Calculated properties

ScTi9N9 [P-1] was studied in PBEsol, where its computed energy band gap equals 0.00 eV.